First-principles data

triclinic Gd(SeO3)F in P-1, No. 2
functional: r²SCAN
mean Bader charge (Gd): 2.31 e
mean Bader charge (Se): 2.10 e
mean Bader charge (O): -1.20 e
mean Bader charge (F): -0.80 e

triclinic C20H32Cl2CuN4O12 in P-1, No. 2
functional: r²SCAN+rVV10
electron density of states mass: 12 m_e
effective density of conduction states at 300 K: 1e+21 per cm³
distance to the next conduction band of its spin: 0.36 eV
distance to the conduction bottom of the other spin: 0.36 eV
hole mass: 22 m_e
hole density of states mass: 7.5 m_e

BaCuAlGe2 in I-4m2
functional: r²SCAN
nearest neighbours (Al–Ge): 2.58 Å
nearest neighbours (Cu–Ge): 2.58 Å
nearest neighbours (Ba–Ge): 3.41 Å

ScAg8Zn4 in I4/mmm
functional: r²SCAN
nearest neighbours (Zn–Zn): 2.56 Å
nearest neighbours (Ag–Zn): 2.66 Å
nearest neighbours (Sc–Ag): 3.20 Å

monoclinic Ag5Ga4Sn in C2/m, No. 12
functional: r²SCAN
electrons per atom (filled shells, Sn 5s): 1.5
band centre from the Fermi level (filled shells, Sn 5s): -6.82 eV
electrons per atom (filled shells, Sn 5p): 2.4
band centre from the Fermi level (filled shells, Sn 5p): -3.98 eV

triclinic C10H10CrO5S in P-1, No. 2
functional: r²SCAN+rVV10
energy above hull: 342 meV/atom
cohesive energy: 4.85 eV/atom
density: 1.62 g/cm³

tetragonal Zr3Pd4Bi4 in I-42m, No. 121
functional: r²SCAN
elastic constant (C11): 142 GPa
elastic constant (C12): 80.4 GPa
elastic constant (C13): 78.1 GPa
elastic constant (C33): 141 GPa
elastic constant (C44): 42.6 GPa
elastic constant (C66): 49.0 GPa

Cr6CN3 in P1
functional: r²SCAN
shear modulus: 123 GPa
Young's modulus: 294 GPa
Poisson ratio: 0.19
density: 6.22 g/cm³
hydrostatic bulk modulus: 157 GPa
universal anisotropy index: 0.29

monoclinic Rb3GdBr2Cl4 in C2, No. 5
functional: HSE06
calculated band gap: 5.8 eV

monoclinic CoV2S6 in C2/m, No. 12
functional: r²SCAN+rVV10
plasma frequency: 1.92 eV
rms Fermi velocity: 4.35 ×10⁵ m/s
resistivity times mean free path: 61.9 ×10⁻¹⁶ Ω m²
lowest plasma frequency: 0.19 eV
highest plasma frequency: 3.28 eV
resistivity times mean free path along best axis: 21.6 ×10⁻¹⁶ Ω m²

SrRh2InSn in P4/nmm
functional: r²SCAN
colour CIELAB (L*): 79
colour CIELAB (a*): 4
colour CIELAB (b*): 1
colour CIELAB (C*): 4

tetragonal Ba2HfMoO6 in I4/mmm, No. 139
functional: HSE06
sizes of the largest moments within atomic spheres (Mo): 1.05 μB

monoclinic AcCo4O8 in C2/m, No. 12
functional: r²SCAN+U
mean Bader charge (Co): 1.53 e
mean Bader charge (Ac): 2.41 e
mean Bader charge (O): -1.07 e

tetragonal MgTi2Ir2CuAl2 in P-4m2, No. 115
functional: r²SCAN
volume: 14 Å³ per atom

rhombohedral Ca3Au4Sn in R-3m, No. 166
functional: r²SCAN
volume: 23 Å³ per atom

CuCr3(PO4)4 in Pm
functional: HSE06
sizes of the largest moments within atomic spheres (Cr): 2.42 μB
sizes of the largest moments within atomic spheres (Cu): 1.06 μB
sizes of the largest moments within atomic spheres (O): 0.12 μB

Rh3Cu in I4/mmm
functional: r²SCAN
formation energy: 0.0 eV per atom

tetragonal BaGa2Al2 in I4/mmm, No. 139
functional: r²SCAN
mean Bader basin volume (Ba): 26.5 Å³
mean Bader basin volume (Ga): 26.3 Å³
mean Bader basin volume (Al): 18.2 Å³

orthorhombic Ca3Pt in Pnma, No. 62
functional: r²SCAN
absorption of a small sphere in water (400 to 700 nm): 45 μm²/μm³
absorption of a small sphere in water (700 to 1350 nm): 7.7 μm²/μm³

monoclinic Ba2Mg6In in C2/m, No. 12
functional: r²SCAN
volume: 30 Å³ per atom

cubic Zr2Mo in Fd-3m, No. 227
functional: r²SCAN
formation energy: 0.0 eV per atom

orthorhombic CaMnOS in Pnma, No. 62
functional: r²SCAN shifted to the HSE06 gap
onset of direct absorption at 1 per μm: 3.78 eV
calculated onset above band gap: 0.06 eV
onset of direct absorption at 10 per μm: 4.00 eV
direct absorption at 589 nm: 0.00 per μm
efficiency of an ideal solar cell 0.5 μm thick by direct absorption: 0.3 %

Hf7ZrO16 in I-4m2
functional: r²SCAN
bulk modulus: 200 GPa

tetragonal MgMn4Sn6 in I-42m, No. 121
functional: r²SCAN
quadrupole coupling size (Mn): 37.2 MHz
highest NQR line (Mn): 10.4 MHz

C9H9Br3N2O3 in P-1
functional: r²SCAN+rVV10 shifted to the HSE06 gap
refractive index at long wavelengths: 1.77
electronic permittivity: 3.12
refractive index at 589 nm: 1.81
birefringence at long wavelengths: 0.349
birefringence at 589 nm: 0.400
Abbe number: 24

orthorhombic MoNi in Cmcm, No. 63
functional: r²SCAN
electrons per atom (filled shells, Mo 4d): 5.3
band centre from the Fermi level (filled shells, Mo 4d): -2.70 eV
electrons per atom (filled shells, Ni 3d): 8.8
band centre from the Fermi level (filled shells, Ni 3d): -2.21 eV

hexagonal ScNi2Sn in P6_3/mmc, No. 194
functional: r²SCAN
mean Bader charge (Sc): 1.50 e
mean Bader charge (Ni): -0.66 e
mean Bader charge (Sn): -0.17 e

PdTcO5 in P1
functional: r²SCAN+rVV10
hole mass (at 2° from b): 1.2 m_e
hole mass (at 2° from the normal to the ab plane): 9.2 m_e
hole mass (at 19° from the normal to the bc plane): 15 m_e

monoclinic C2H3N in P2_1/c, No. 14
functional: r²SCAN+rVV10
formation energy: 0.0 eV per atom

tetragonal Y2ScRh5Si2 in P4/mbm, No. 127
functional: r²SCAN
wavelength (dip in reflectance): 420 nm
reflectance (dip in reflectance): 36 %

monoclinic PdGeTe4 in P2/m, No. 10
functional: r²SCAN+rVV10
elastic constant (C44): 37.6 GPa
elastic constant (C55): 30.9 GPa
elastic constant (C66): 30.1 GPa
elastic constant (C15): 0.4 GPa
elastic constant (C25): 17.7 GPa
elastic constant (C35): -15.1 GPa

ScNiIr in Imma, 193Ir Mössbauer spectrum
functional: r²SCAN
isomer shift against Ir metal (Ir): 1.52 mm/s